Q: What does PBE0@PBE give for a sheet of WMo2S4TeSe (-1.5% biaxial strain in its plane)?
A: The calculated E_gap is 2.85 eV.

Q: What does DFT (PBE) give for Co2Al13Cd [Amm2]?
A: The DOS within ~0.4 eV of EF is 0.505 states/eV per atom.

Q: What does TPSS give for SnSiO4 [Pc]?
A: The V/N is 16.2 Å^3/atom.

Task: estimate the DFT (PBE) result for SmTiVFe10 [Imm2].
Answer: formation energy from the elements -0.07 eV/atom

Q: What does LAK give for InAlO3 [P63/mmc] ((0001) in-plane biaxial strain of -1.5%)?
A: The hole eff. mass (directional harmonic avg.) is 1.656 m₀, the E(ε) − E(0) is 5.845 meV per atom and the average in-plane stress (tensile positive) is -5.605 GPa.

Q: What does HSE06+D3(BJ) give for a sheet of CuTe2Cl (+3.6% biaxial strain in its plane)?
A: The ionisation energy is 6.04 eV.

Q: What does DFT (PBEsol) give for Na2CoNiO4 [P-3m1] (remark: doubtful: it includes the strain energy of another functional's geometry)?
A: The formation energy from the elements is -1.23 eV/atom.

Q: What does GLLB-SC give for SnGe3Se2S2 [Pm] ((001) in-plane biaxial strain of -1.5%)?
A: The CBM effective mass is 0.24 m₀.